The (10-11) face of Ta7V6 (space group R-3m) (12.9 Å slab) was studied in DFT-HSE06, where its density of states within about 0.2 eV of the Fermi energy equals 0.651 states/eV per atom.
The (100) surface of ScMnSi (space group P4/nmm) (9.4 Å film) was studied in mBEEF, where its density of states within about 0.2 eV of the Fermi energy equals 0.595 states/eV per atom, its electron spin polarization in an energy window around E_F equals -10.47 % and its largest on-site spin moment equals 3.431 μ_B.
Within r2SCAN+SOC, Mg3La2Pd2 (space group C2/m) is found to have a density of states within about 0.2 eV of the Fermi energy of 0.601 states/eV per atom.
Within optPBE-vdW, NaSmSe2 (space group R-3m) is found to have a density of states within about 0.2 eV of the Fermi energy of 1.923 states/eV per atom, an average v_F of 0.509 10⁵ m/s, an electron spin polarization in an energy window around E_F of 99.86 % and a largest on-site spin moment of 5.187 μ_B.
Within r2SCAN+SOC, Ta3Ag2 (space group I4/mmm) is found to have a density of states within about 0.2 eV of the Fermi energy of 0.586 states/eV per atom.
Within DFT-HSE06, the (010) face of Y2ZnSn (space group P2_1/m) (4.2 Å slab) is found to have a density of states within about 0.2 eV of the Fermi energy of 0.930 states/eV per atom.
The (001) surface of Y2Pt2In3 (space group C2/m) (13.6 Å film) was studied in DFT-r2SCAN, where its density of states within about 0.2 eV of the Fermi energy equals 0.542 states/eV per atom.
The (10-10) surface of Zr6RuIn (space group R-3) (7.0 Å film) was studied in DFT-PBEsol, where its density of states within about 0.2 eV of the Fermi energy equals 1.300 states/eV per atom.
Within DFT-HSE06, the (100) face of BaMnFeAs2 (space group I-4m2) (5.9 Å slab) is found to have a density of states within about 0.2 eV of the Fermi energy of 0.264 states/eV per atom, an electron spin polarization in an energy window around E_F of 44.59 % and a largest on-site spin moment of 3.957 μ_B.
Within DFT-PBEsol, a (11-20) surface slab of CoNiCu3 (thickness t ≈ 7 Å) is found to have a density of states within about 0.2 eV of the Fermi energy of 0.867 states/eV per atom, an electron spin polarization in an energy window around E_F of -50.76 % and a largest on-site spin moment of 1.786 μ_B.
The (0001) face of TaCo3 (space group P6_3/mmc) (8.2 Å slab) was studied in DFT-r2SCAN, where its density of states within about 0.2 eV of the Fermi energy equals 0.776 states/eV per atom, its electron spin polarization in an energy window around E_F equals -60.45 % and its largest on-site spin moment equals 1.408 μ_B.
Within DFT-PBEsol, a (10-10) film of Sc2Co3Al (about 9 Å thick (on the ordered crystal's own axes), with Ir for the outermost Co) is found to have a density of states within about 0.2 eV of the Fermi energy of 1.108 states/eV per atom, an electron spin polarization in an energy window around E_F of -20.81 % and a largest on-site spin moment of 0.401 μ_B.